Simulation summary

Y₂BiTe (P6₃/mmc, #194) by r2SCAN+rVV10 → heat of formation -1.36 eV/atom
HfTe₄ (P4/mcc, #124) by r2SCAN+rVV10 → heat of formation -0.58 eV/atom